Calculated properties

Compound, Space group, Case, Theory, Remark, Surface formation energy [J m⁻²]
(001) TiTaSn surface, "I4/mmm, no. 139", thickness t = 7.3 Å, rVV10, -, 0.97
(110) RbK2P surface, "Fm-3m, no. 225", thickness t = 14.0 Å, HISS, doubtful: it includes the strain energy of another functional's geometry, 0.31
Sc6RhAs2, P-62m, "(10-10) surface, 12.7 Å film", DFT (PBEsol), -, 1.07
(110) V2CrMn surface, "Fm-3m, no. 225", thickness t = 8.1 Å, DFT-LDA, doubtful: it includes the strain energy of another functional's geometry, 3.48
Sn5HgSe6, C2/m, "(010) surface, 12.5 Å film", optPBE-vdW, doubtful: it includes the strain energy of another functional's geometry, 0.34
(010) Ag2TeS3 surface, "Cc, no. 9", thickness t = 17.0 Å, HSE06 hybrid DFT, -, 0.21
(110) Sc2PdCu surface, "P4/mmm, no. 123", thickness t = 6.9 Å, PET-OMAD-S (machine-learned potential), -, 1.28
(010) Hf2PdSi2 surface, "C2/m, no. 12", thickness t = 7.8 Å, DFT (PBEsol), -, 2.46
(100) Au2AgIn surface, "I-4m2, no. 119", thickness t = 8.2 Å, r2SCAN+SOC, doubtful: it includes the strain energy of another functional's geometry, 0.97
(110) Cs3H2F surface, "I4/mmm, no. 139", thickness t = 9.2 Å, PET-MAD-S 1.6 (machine-learned potential), -, 0.12
(100) Mg3ZnO4 surface, "Imm2, no. 44", thickness t = 5.2 Å, mBEEF, doubtful: it includes the strain energy of another functional's geometry, 1.24
(0001) Mg4Cu2Zn surface, "R-3m, no. 166", thickness t = 14.1 Å, PET-OMAD-S (machine-learned potential), -, 0.82
CeY3S6, P21/m, "(010) surface, 3.9 Å film", PBEsol+SOC, -, 0.57
Hf3Zr3GaBi2, P-62m, "(10-10) surface, 6.6 Å film", DFT (PBEsol), -, 1.54
(101) AuAg2S2 surface, "I4/mmm, no. 139", thickness t = 10.8 Å, DFT (PBEsol), -, 0.34
(010) In2MnZr2S6 surface, "C2/m, no. 12", thickness t = 5.4 Å, DFT (PBEsol), not the ground state; doubtful, 1.05
(010) Mo2AsS2 surface, "P2_1/m, no. 11", thickness t = 9.5 Å, r2SCAN meta-GGA, -, 1.21
(001) Ca3Ir4Sn4 surface, "I-43m, no. 217", thickness t = 8.0 Å, SevenNet-l3i5 (machine-learned potential), -, 0.92
WMnNi2, I4/mmm, "(100) surface, 3.5 Å film", DFT (PBEsol), -, 2.96
(100) γ-tellurium dioxide surface, -, thickness t = 6.4 Å, HSE06 hybrid DFT, -, 0.46
Hf2Ni3Cu4, C2/m, "(001) surface, 6.0 Å film", HSE06 hybrid DFT, doubtful: it includes the strain energy of another functional's geometry, 1.64
(100) TiRh2Si surface, "I4/mmm, no. 139", thickness t = 3.9 Å, MACE-MPA-0 (machine-learned potential), -, 1.85
(010) Na3SbCo2O6 surface, "C2/m, no. 12", thickness t = 4.5 Å, PET-OMat-S (machine-learned potential), -, 0.82
(110) SrHN surface, "I4mm, no. 107", thickness t = 13.2 Å, HISS, doubtful: it includes the strain energy of another functional's geometry, 0.23